formula; symmetry; method; volume [Å³/atom]
PbBiRu; Fdd2; PET-MAD-S 1.6 (machine-learned potential); 24.1